First-principles data

formula	space group	system	functional	remark	result	lab value
η-Zr4Ru2N	-	hafnium at the zirconium position (6-fold site), 1 out of 16	r2SCAN	-	substitutional energy -0.27 eV	-
tetragonal HfSnGe2O8	I-4	neutral oxygen vacancy (2-fold site), 24-atom cell, chemical potentials of the pure elements	revPBE	-	formation energy 3.33 eV	-
BiInS3	-	tin at the indium position in a sheet, 1 out of 7	LDA	doubtful	electron affinity 5.36 eV	-
monoclinic RuNi2Cu2 (001) surface	C2/m	8.1 Å thick film	PBEsol	-	theoretical energy band gap 0.00 eV	-
rhombohedral aluminum(III) oxide	R-3	-	HSE06	-	theoretical maximum gap around the Fermi energy 7.905 eV; theoretical highest occupied to lowest unoccupied eigenvalue gap 7.905 eV	Al2O3 (phase not stated): band gap = 8.8 eV (direct)
BiSb3TeSe5	-	sheet	PET-OMAD-S (machine-learned potential)	-	enthalpy of mixing from the two-dimensional end members BiSb3Te6 and BiSb3Se6 of the same structure type 20.37 meV/atom	-
elemental bismuth-I (11-20) surface	-	4.5 Å thick film	PBEsol	-	specific surface energy 0.33 J m⁻²	Bi (phase not stated): mean surface energy = 0.501 J/m² (509 to 518 K)
trigonal vanadium(IV) selenide	P-3m1	nanosheet, 3-layer stack	PBE+D3(BJ)	doubtful	net magnetization 0.15 μB per atom	-